Computed values

Q: What does DFT (PBEsol) give for Y<sub>2</sub>AgAuTe (space group P-6m2) (3 GPa)?
A: The mean atomic volume is 24.6 Å^3/atom.

Q: What does DD-r²SCANH give for Li<sub>2</sub>ScGaTe<sub>4</sub> (space group I-4)?
A: The computed lowest direct bandgap is 2.866 eV.

Task: estimate the vdW-DF2 result for Ba<sub>2</sub>IrNi (space group R3m).
Answer: mean atomic volume 36.9 Å^3/atom

Q: What does Stillinger-Weber (force field) give for ordered Cd<sub>0.25</sub>Hg<sub>0.75</sub>Te (space group I-42m) (1 GPa)?
A: The lowest zone-centre optic mode frequency (negative when imaginary) is 56.44 cm⁻¹.

Task: estimate the MEAM (force field) result for FePd (space group I4<sub>1</sub>/amd) ((001) biaxial strain, ε<sub>∥</sub> = +1%, ε<sub>⊥</sub> = 0).
Answer: lowest zone-centre optic mode frequency (negative when imaginary) 131.0 cm⁻¹

Task: estimate the DFT (PBEsol) result for BaPb<sub>3</sub>O<sub>4</sub> (space group I4mm) (remark: doubtful: it relaxed to a cell whose proportions differ from the given one's by over 8%).
Answer: second-order elastic constant C<sub>44</sub> 15.48 GPa

Task: estimate the vdW-DF-C09 result for CaPtWO<sub>6</sub> (space group P312).
Answer: enthalpy of formation -2.06 eV atom⁻¹

Task: estimate the HSE06+BSE result for MgZrN<sub>2</sub> (space group R-3m).
Answer: BSE refractive index at 589 nm 3.139

Task: estimate the HSE06+BSE result for Rb<sub>2</sub>LiYCl<sub>6</sub> (space group Fm-3m).
Answer: E<sub>b</sub>^exc of the direct-exciton ground state 1.635 eV, lowest optically allowed excitonic transition energy 5.251 eV and BSE refractive index at 589 nm 1.850

Q: What does hybrid DFT (HSE06) give for CsAlC<sub>2</sub>S<sub>6</sub> (space group R-3)?
A: The highest phonon frequency at q = 0 for the cell used in the calculation is 933.4 cm⁻¹.

Q: What does DFT-LDA give for Ni<sub>2</sub>CuIn (space group P4/mmm) (remark: doubtful: it includes the strain energy of another functional's geometry)?
A: The enthalpy of formation is -0.08 eV atom⁻¹.

Task: estimate the DFT (r2SCAN) result for ScGa2Al2N5 (space group R3m) (+0.5% biaxial strain in the (0001) plane).
Answer: mean atomic volume 11.7 Å^3/atom